Crystal  System  Theory  Remark  E_B(Al 2p3/2) − E_B(substrate Al 2p3/2) [eV]  Al 2p3/2 BE shift from the substrate line (initial-state part only) [eV]  ΔBE_final(Al 2p3/2) vs. substrate peak [eV]
amorphous Al2O3 with 7.2 F per nm²  surface Al atom (bonded to F and 4 O, and to Cl of the adsorbate; 1.7 Å below the adsorbate-free surface's top heavy atom) beside intact adsorbed AlCl3, coverage 0.90 per nm²  r²SCAN ΔSCF on r²SCAN+rVV10 geometries  its lab check passed, but had no case like this; one small patch, and a learned potential made the glass; the surface is metastable, as it has a lower form; a bond of the surface opens  0.64  0.61  0.03